DFT results

Ba3STeSe (P2/c), 2 + 2 superlattice
functional: WC
hole mass (harmonic mean over directions): 0.415 m_e

RhCu4 (I4/m)
functional: MACE-MPA-0 (machine-learned potential)
formation energy: 0.02 eV/atom

scandium cobalt carbide (ScCoC2) (Amm2, orthorhombic)
functional: PBEsol+DMFT
largest lasting moment of a d shell in the paramagnet: 0.134 μB
largest instantaneous moment of a d shell: 1.417 μB
mass enhancement of the quasiparticles: 1.267

CuAl2-type dichromium boride
functional: TM
density of states within about 0.4 eV of the Fermi level: 0.806 states/eV per atom

hafnium tin telluride (HfSnTe4) (P3m1, trigonal), m/n superlattice, m = 2, n = 2
functional: r²SCAN
density of states within about 0.4 eV of the Fermi level: 0.258 states/eV per atom

Ta2MoWN2 (P4mm), 1 + 1 superlattice
functional: r²SCAN
density of states within about 0.4 eV of the Fermi level: 0.261 states/eV per atom

BeCu2SiSe2S2 (Pm, monoclinic), m/n superlattice, m = 2, n = 2
functional: GGA-PBEsol
volume: 17.9 Å³/atom

LiNbO3-type lithium tantalate
functional: SCAN
electron effective mass: 1.25 m_e

SnAsSe3, free-standing 2D crystal, bilayer, one layer rotated by 180°, Se over deeper-lying Se
functional: LDA
density of states within about 0.2 eV of the Fermi level: 0.527 states/eV per atom

Ni3Cu (C2/m)
functional: EAM (force field)
volume: 11.1 Å³/atom

intermetallic Y2ZnMg (P4/mmm, tetragonal)
functional: mBEEF
density of states within about 0.4 eV of the Fermi level: 0.857 states/eV per atom

intermetallic TaNbFe4Pt2 (P4/mmm, tetragonal), m/n superlattice, m = 2, n = 2
functional: GGA-PBEsol
formation energy: -0.33 eV/atom

Hf2GaB (R3m)
functional: PET-OMat-S (machine-learned potential)
elastic constant C44: 58.32 GPa
highest zone-centre vibration of the computed cell: 554.0 cm⁻¹
Poisson's ratio (Hill average): 0.276
longitudinal speed of sound in a polycrystal: 4.246 km/s
transverse speed of sound in a polycrystal: 2.361 km/s
elastic Debye temperature: 300.3 K

molybdenum ruthenium silicide (MoRuSi) (P-6m2, hexagonal)
functional: r²SCAN
formation energy: -0.34 eV/atom

CaC2-type barium peroxide
functional: GGA-PBEsol
electron effective mass: 0.55 m_e

Ta5V5Cu2 (Pmmm), 1 + 1 superlattice
functional: r²SCAN
density: 11.74 g/cm³
mean distance to the nearest neighbour: 2.668 Å
lattice constant a: 4.422 Å
lattice constant b: 4.527 Å
lattice constant c: 9.093 Å
mean distance from V to its 14 nearest neighbours: 2.886 Å